Computed values

According to HSE06 hybrid DFT, a (100)-oriented surface of CaIrB [C2/m] (thickness t = 10.5 Å) (remark: doubtful: it includes the strain energy of another functional's geometry) has an E_surf of 1.90 J m-2.

According to HSE12s, the (100) surface of Au2PdSn [I-4m2] (4.1 Å film) (remark: doubtful: it includes the strain energy of another functional's geometry) has an E_surf of 0.88 J m-2.

At the vdW-DF3-opt2 level, a (0001)-oriented surface of Ta2Nb5 [R-3m] (thickness t = 13.3 Å) shows an E_surf of 2.91 J m-2.

At the DFT (PBEsol) level, a (101)-oriented surface of Ni2AuIn2 [P4/mbm] (thickness t = 12.0 Å) shows an E_surf of 1.30 J m-2.